{"compound": "cubic Laves phase Cr₂Nb", "system": "uniaxial strain ∥ [001]: +0.8%", "method": "PBEsol", "lowest optical phonon at the zone centre (negative if imaginary) [cm⁻¹]": 192.2}